Compound	Space group	experiment	Method	Result
beta-bismuth triborate	-	BiB3O6 (C2): refractive index = 1.784 (single crystal, at 1064 nm, middle principal value, 298 K)	r²SCAN shifted to the HSE06 gap + spin-orbit coupling	refractive index (589 nm, 44° from c) 1.91; refractive index at 589 nm in a direction 39° from the a axis 1.96; index of refraction along b at a wavelength of 589 nm 1.97
gallium aluminum chromium sulfide (Ga$_2$AlCrS$_6$)	C2/c	-	r²SCAN shifted to the HSE06 gap	n$_a$(589 nm) 2.76; RI (λ = 589 nm, ⊥ ab plane) 2.81; index of refraction along b at a wavelength of 589 nm 2.83
Cs$_2$NpB$_2$O$_7$	C2/c	-	r²SCAN shifted to the HSE06 gap	refractive index at 589 nm nearly parallel to a* 1.72; refractive index (589 nm, 4° from c) 1.76; index of refraction along b at a wavelength of 589 nm 1.78
KB$_3$SeO$_7$	P2$_1$/c	-	r²SCAN shifted to the HSE06 gap	refractive index (589 nm, 10° from c) 1.54; refractive index at 589 nm in a direction 17° from the a axis 1.56; index of refraction along b at a wavelength of 589 nm 1.63
BiCrTaO6	Cmm2	-	r²SCAN+U shifted to the HSE06 gap	n$_a$(589 nm) 2.30; index of refraction along b at a wavelength of 589 nm 2.37; RI at 589 nm (along c) 2.22
La3YN4	P2/c	-	r²SCAN shifted to the HSE06 gap	refractive index (589 nm, 33° from c) 2.68; refractive index at 589 nm in a direction 53° from the a axis 2.75; index of refraction along b at a wavelength of 589 nm 2.77
Ag3VCl2F6	C2/m	-	r²SCAN shifted to the HSE06 gap	refractive index at 589 nm in a direction 3° from the a axis 0.96; index of refraction along b at a wavelength of 589 nm 0.99; n (λ = 589 nm, E nearly ⊥ ab) 1.62
calcium vanadium oxide (CaV$_2$O$_5$)	Cmcm	-	r²SCAN+U shifted to the HSE06 gap	n$_a$(589 nm) 1.84; index of refraction along b at a wavelength of 589 nm 2.03; RI at 589 nm (along c) 1.87
potassium radium americium oxide (K$_2$RaAm$_2$O$_7$)	I4/mmm	-	r²SCAN shifted to the HSE06 gap	refractive index at 589 nm (E ⊥ c) 2.19; RI at 589 nm (along c) 2.23
NaZnCrF6	P-31c	-	r²SCAN+U shifted to the HSE06 gap	refractive index at 589 nm (E ⊥ c) 1.49; RI at 589 nm (along c) 1.45
cesium sodium antimonide (CsNa$_2$Sb)	Pmmn	-	r²SCAN+rVV10 shifted to the HSE06 gap	n$_a$(589 nm) 3.15; index of refraction along b at a wavelength of 589 nm 3.05; RI at 589 nm (along c) 3.45
hexagonal Li3P	P63/mmc	-	r²SCAN shifted to the HSE06 gap	refractive index at 589 nm (E ⊥ c) 2.70; RI at 589 nm (along c) 2.80